Simulation summary

DFT-HSE06 gives Rb2PoBr2Cl4 (I4/m) a calculated minimum direct band gap of 4.00 eV, a calculated SOC-corrected band gap of 2.62 eV and a calculated smallest same-k valence-to-conduction gap with SOC of 2.98 eV. DFT-r2SCAN gives Ba2La2ZnW2O12 (R-3) a mean Bader basin volume V_Bader of Ba of 22.0 Å3, a mean Bader basin volume V_Bader of La of 17.5 Å3, a mean Bader basin volume V_Bader of Zn of 8.7 Å3, a mean Bader basin volume V_Bader of W of 8.6 Å3 and a mean Bader basin volume V_Bader of O of 12.7 Å3.